According to r2SCAN+rVV10, the reaction Ge-O + HBr → Ge-Br + H-O of one molecule with one Ge-O bond in non-crystalline GeO2 (local geometry of one site selected for a low transition state: Ge–O 1.75 Å, Ge–O–Ge 127°, 4 O nearest neighbours at the attacked Ge, 2 Ge at the leaving O) (remark: this method missed its lab check on reaction energies; a learned potential made the glass) has a ΔrG at 25 °C and gas partial pressures of 1 bar each of -0.32 eV, a ΔrG at 400 °C and gas partial pressures of 1 bar each of 0.24 eV and a ΔrG at 900 °C and gas partial pressures of 1 bar each of 0.94 eV.
According to r2SCAN+rVV10, the reaction Si-O + HBr → Si-Br + H-O of one molecule with one Si-O bond in F-doped silicon oxide (SiOF) with 7 at.% F (amorphous Si36F8O68 model) (one bond selected for low E_product, r = 1.63 Å, θ(Si–O–Si) = 128°, nearest neighbors of attacked Si: 4 O, of leaving O: 2 Si) (remark: this method missed its lab check on reaction energies; the glass is a bond-switching model) has a ΔrG at 25 °C and gas partial pressures of 1 bar each of 0.38 eV, a ΔrG at 400 °C and gas partial pressures of 1 bar each of 0.94 eV and a ΔrG at 900 °C and gas partial pressures of 1 bar each of 1.65 eV.
At the r2SCAN+rVV10 level, the reaction Ca-O + NH3 → Ca-NH2 + H-O of one molecule with one Ca-O bond in non-crystalline CaMgSi2O6 (one typical bond of length 2.44 Å, attacked Ca linked to 5 O, leaving O linked to 1 Si, 1 Mg and 2 Ca making 90°, 95° and 123° with the bond) (remark: this method missed its lab check on reaction energies; a learned potential made the glass; other bonds change too; the search is unsure in glasses with a metal) shows a ΔrG at 25 °C and gas partial pressures of 1 bar each of 2.03 eV, a ΔrG at 400 °C and gas partial pressures of 1 bar each of 2.65 eV and a ΔrG at 900 °C and gas partial pressures of 1 bar each of 3.42 eV.
At the r2SCAN+rVV10 level, the reaction Si-CH3 + H2S → Si-SH + CH4 of one molecule with one Si-CH3 bond in porous organosilicate glass (SiCOH) with two methyl groups to three Si (modelled as Si27C18O45H54) (at one 1.84 Å bond picked for a low transition state, with the attacked Si bonded to 3 O and 1 C, and the leaving C to 3 H and 1 Si at angles of 111°, 111° and 111° to the bond) (remark: this method missed its lab check on reaction energies; the glass is a bond-switching model) shows a reaction free energy (25 °C, 1 bar of each gas, by-product in the gas phase) of -0.58 eV, a reaction free energy (400 °C, 1 bar of each gas, by-product in the gas phase) of -0.52 eV and a reaction free energy (900 °C, 1 bar of each gas, by-product in the gas phase) of -0.42 eV.
At the r2SCAN+rVV10 level, the reaction In-O + H2 → In-H + H-O of one molecule with one In-O bond in non-crystalline In2O3 (one typical reaction site, bond length 2.23 Å, first shell of the attacked In: 6 O, of the leaving O: 4 In at 101°, 103° and 114° to the bond) (remark: this method missed its lab check on reaction energies; a learned potential made the glass; other bonds change too; the search is unsure in glasses with a metal; reducing the cations instead may be far more favourable) shows a ΔrG at 25 °C and gas partial pressures of 1 bar each of 1.53 eV, a ΔrG at 400 °C and gas partial pressures of 1 bar each of 2.02 eV and a ΔrG at 900 °C and gas partial pressures of 1 bar each of 2.68 eV.
According to r2SCAN+rVV10, the reaction Al-O + HF → Al-F + H-O of one molecule with one Al-O bond in non-crystalline LaAlO3 (for one 1.76 Å Al–O bond chosen for a low-energy transition state, attacked Al bonded to 4 O, leaving O bonded to 1 Al and 3 La at 84°, 123° and 131° to that bond) (remark: this method missed its lab check on reaction energies; a learned potential made the glass; other bonds change too; the search is unsure in glasses with a metal; the molecule falls apart with no barrier; the attacked bond doesn't fully break) has a ΔrG at 25 °C and gas partial pressures of 1 bar each of -1.49 eV, a ΔrG at 400 °C and gas partial pressures of 1 bar each of -0.90 eV and a ΔrG at 900 °C and gas partial pressures of 1 bar each of -0.14 eV.